Calculated properties

InRbTe2 (I4/mcm, tetragonal)
functional: HSE06+D3
net magnetic moment μ: 0.00 μ_B/atom

Ag3Al2Rb (Cmcm, orthorhombic)
functional: BEEF-vdW
net magnetic moment μ: 0.00 μ_B/atom

O8TlV3 (P21/m, monoclinic)
functional: HSE06 hybrid DFT
net magnetic moment μ: 0.00 μ_B/atom

BeCd4Te5 (P3m1, trigonal)
functional: r²SCAN+rVV10
net magnetic moment μ: 0.00 μ_B/atom

dirubidium tetrathiomolybdate (Rb2MoS4) (Pnma, orthorhombic)
functional: r2SCAN meta-GGA
net magnetic moment μ: 0.00 μ_B/atom

CuHg8O16Zn7 (C2/m, monoclinic)
functional: r²SCANh
remark: the magnetic order is undecided
net magnetic moment μ: 0.00 μ_B/atom

Hf15O32Re (P1, triclinic)
functional: r2SCAN meta-GGA
remark: the magnetic order is undecided
net magnetic moment μ: 0.06 μ_B/atom

Fe8Mn (R-3, rhombohedral)
functional: r2SCAN meta-GGA
remark: the magnetic order is undecided
net magnetic moment μ: 2.76 μ_B/atom